Computed values

According to transition-state theory on r²SCAN+rVV10, the reaction [C3H3N2]* + Ru(tmm)(CO)3 → [C3H3N2]Ru(tmm)(CO)2* + CO (Ru(tmm)(CO)3 = tricarbonyl(trimethylenemethane)ruthenium) at a full inhibitor layer of imidazole (bound by imidazole → C3H3N2* + ½ H2; 6.1 per nm²), less one molecule per cell, on pristine Cu(111) (surface cell area 1.48 nm², p = 10 Pa) (remark: not checked against measurements; a higher saddle may lie on the way; a spectator ligand has slipped on or left its metal; an unconfirmed saddle; with estimated vibrations) has an Arrhenius activation energy referenced to the adsorbed state at 250 °C of 2.33 eV, a lg(A/s⁻¹) for the forward reaction of the adsorbed reactant, T = 250 °C of 12.6, a decadic logarithm of the rate coefficient in s⁻¹ for reaction out of the adsorbed state at 250 °C of -9.8, a log10(k_rev/s⁻¹) at 250 °C of 1.7 and a log10 of the reaction probability per surface collision at 250 °C of -22.8.
According to optB88-vdW//r²SCAN+rVV10, the reaction C8H11O3Si* + H* → C8H12O3Si at a full inhibitor layer of trimethoxy(phenyl)silane (bound by SiPh(OMe)3 + H* → SiC8H11O2* + CH4O; 2.5 per nm²) on amorphous HfO2 with 6.7 OH/nm² (1.19 nm² supercell) (remark: r2SCAN+rVV10 missed its lab check on layers' densities and losses; an unconfirmed saddle; one patch of a glass that a learned potential made) has an activation energy E_a of 1.14 eV.